## Mg2CdZnO4 (P3m1), ordered, space group P3m1, 10% unlike pairs
PET-OMat-S (machine-learned potential) results
E_rel (reference: P3m1 ordering, 40% unlike pairs): 2.317 meV/atom